Calculated properties

Calculations on the (V_O–V_O) defect complex in α-quartz SiO₂ (charge +1, spin 1/2, about C1 symmetry, nucleus: O with 2 Si at 1.61 to 1.62 Å, 3.41 Å from the atom with the most spin) with r²SCAN on HSE06 geometries (remark: this charge is never the stable one; in a test radical the isotropic part was over 25% off the all-electron value) yield an a_iso(¹⁷O) of -11.9 MHz and an electron–nuclear dipolar coupling constant T for ¹⁷O (A∥ = A_iso + 2T) of -1.47 MHz.
With r²SCAN on HSE06 geometries, we obtain for a Mn_Hf center in baddeleyite-type HfO₂ (charge -2, spin 5/2, about C1 symmetry, nucleus: O with 2 Hf at 1.98 to 1.99 Å and 1 Mn at 2.24 Å, 2.24 Å from the atom with the most spin) (remark: in a test radical the isotropic part was over 25% off the all-electron value) an a_iso(¹⁷O) of -7.85 MHz and an electron–nuclear dipolar coupling constant T for ¹⁷O (A∥ = A_iso + 2T) of -1.45 MHz.